Compound	Symmetry	Case	Functional	Remark	Substitution energy [eV]
ZrCuGa	P-6m2	substitutional scandium impurity at the zirconium site (Sc_Zr) (site 1 of 2), 1 in 12	GGA-PBEsol	-	0.01
Y4SeS2	R-3m	substitutional bromine impurity at the sulfur site (Br_S), 1 in 8	GGA-PBEsol	-	2.18
infinite-layer SrCuO2	P4/mmm	substitutional gallium impurity at the copper site (Ga_Cu), 1 in 8	r²SCAN+SOC	-	-1.76
ordered GaP0.125As0.625Sb0.25	Pmm2	substitutional bismuth impurity at the arsenic site (Bi_As) (site 2 of 3), 1 in 10	DFT-LDA	doubtful: it includes the strain energy of another functional's geometry	0.96
rhombohedral barium titanate	-	substitutional bromine impurity at the oxygen site (Br_O), 1 in 21	r²SCAN	-	5.00
InGa4AlP6	Pmm2	Si substituting for Ga (site 2 of 4), 1 in 8	SCAN+rVV10	doubtful: it includes the strain energy of another functional's geometry	1.46
Rh10GeAs4	C2/m	substitutional cobalt impurity at the rhodium site (Co_Rh) (site 4 of 5), 1 in 30	MACE-MPA-0 (machine-learned potential)	-	0.89
Sn2Si5Ge7	P1	substitutional arsenic impurity at the germanium site (As_Ge) (site 2 of 7), 1 in 14	MACE-MPA-0 (machine-learned potential)	-	-0.14